Compound	Theory	Remark	Fermi surface area summed over both spins [Å⁻²]	Mean Fermi velocity [×10⁵ m/s]	Density of states at the Fermi level [states/(eV atom)]
Heusler LiIrGa2	HSE06	not checked against measurements	36.4	11.0	0.298